First-principles data

r²SCAN on HSE06 geometries predicts that Mg on Ge's site in α-quartz GeO2 (space group P3121) (charge +2, spin 2, about C1 symmetry, nucleus: Ge with 4 O at 1.74 to 1.80 Å, 1.8 Å from the atom with the most spin) (remark: a lower, rearranged state exists; the ground state is unsure) has a quadrupole coupling eQVzz/h of ⁷³Ge of -15.6 MHz and a net spin on the atom (in its Voronoi cell) of -0.010 electrons.

DD-PBE0 on HSE06 geometries predicts that the Ge-N pair (Ge_Al–N_i) in w-aluminum nitride (charge -1, spin 1/2, about Cs symmetry, nucleus: Ge with 4 N at 1.79 to 2.03 Å, part of the defect and with the most spin) (remark: this charge is never the stable one) has a quadrupole coupling eQVzz/h of ⁷³Ge of 78.5 MHz and a net spin on the atom (in its Voronoi cell) of 0.314 electrons.